First-principles data

## La2Ni3PdAs4 (space group C222)
HISS+SOC results
volume: 17.4 Å³/atom

## HfWGaC (space group P-3m1)
HSE results
remark: doubtful: it includes the strain energy of another functional's geometry
formation energy: -0.39 eV/atom

## Sc2Se2Te (space group Immm)
HISS results
volume: 27.0 Å³/atom

## ordered In0.2Ga0.8P0.2Sb0.8 (space group I-4)
HSE results
computed smallest direct gap: 0.857 eV

## PdAlO2 (space group R-3m)
optB88-vdW results
density of states within about 0.4 eV of the Fermi level: 0.176 states/eV per atom

## LaRu2Si2N (space group I4/mmm), +3% uniaxial strain along [110]
r²SCAN results
lowest optical phonon at the zone centre (negative if imaginary): 19.98 cm⁻¹

## TiZrSnC (space group P-6m2)
GGA-PBEsol results
bulk modulus: 142 GPa

## TaV5Pd4 (space group Cmmm)
r²SCAN results
mean distance from V to its 14 nearest neighbours: 2.814 Å

## LaNiZnGa2 (space group I-4m2)
LAK results
remark: doubtful: it includes the strain energy of another functional's geometry
formation energy: -0.50 eV/atom

## Ce2FeCo3P4 (space group C222)
MACE-MPA-0 (machine-learned potential) results
formation energy: -1.01 eV/atom

## Ir7Cu (space group Fm-3m)
OFR2 results
volume: 13.9 Å³/atom

## Hf2TiS5Se (space group Cm), +4.5% uniaxial strain along [100]
RS-DDH results
computed smallest direct gap: 1.141 eV

## Hf4Al (space group I4/m)
GGA-PBEsol results
density of states within about 0.2 eV of the Fermi level: 1.182 states/eV per atom
shear modulus (Hill average): 52.83 GPa
Young's modulus (Hill average): 136.6 GPa
elastic constant C11: 164.6 GPa
elastic constant C12: 82.31 GPa
elastic constant C13: 86.50 GPa

## HfRu2TiO8 (space group Cmm2)
r²SCAN results
formation energy: -2.34 eV/atom

## LaNiRuSn2 (space group I-4m2)
r²SCAN results
volume: 21.6 Å³/atom

## rock-salt HfC (space group Fm-3m), +1% biaxial strain in the (111) plane
PET-OMAD-S (machine-learned potential) results
remark: without LO-TO splitting
highest zone-center phonon frequency: 385 cm-1

## Sr3S2Se (space group P-3m1)
r²SCAN results
lowest optical phonon at the zone centre (negative if imaginary): 83.99 cm⁻¹
mean lattice thermal conductivity at 300 K: 6.953 W/(m K)
lattice thermal conductivity across the c axis at 300 K: 6.993 W/(m K)
lattice thermal conductivity along the c axis at 300 K: 6.874 W/(m K)
mean lattice thermal conductivity at 300 K with a single isotope of each element: 7.072 W/(m K)

## SnTaNbS6 (space group Cm)
r²SCAN results
remark: doubtful
mean electron effective mass: 0.65 m_e

## Zn3STe2 (space group Cmc21)
GGA-PBEsol results
volume: 24.7 Å³/atom

## CuAgCdSnS4 (space group I-4)
GGA-PBEsol results
lowest optical phonon at the zone centre (negative if imaginary): 44.49 cm⁻¹

## MgCd2ZnSe4 (space group R3m)
HSE results
density: 4.873 g/cm³
mean distance to the nearest neighbour: 2.566 Å
lattice constant a: 4.230 Å
lattice constant c: 41.58 Å
mean distance from the Se site to its 4 nearest neighbours: 2.595 Å

## CaRuSi2 (space group P4/mmm)
PET-OMAD-S (machine-learned potential) results
bulk modulus: 112 GPa

## Sn3HfO8 (space group Immm), on the lattice of Sn3GeO8
HSE results
computed band gap: 4.37 eV

## GaAlS3 (space group Cc)
SevenNet-0 (machine-learned potential) results
volume: 22.4 Å³/atom